Computed values

Pb2Si [Fm-3m, No. 225] was studied in PBEsol, where its C44 equals 3.81 GPa, its ν_H equals 0.435, its speed of sound (longitudinal, polycrystalline) equals 2.542 km s⁻¹, its shear sound speed (polycrystalline) equals 0.859 km s⁻¹ and its θ_D from elastic constants equals 95.31 K.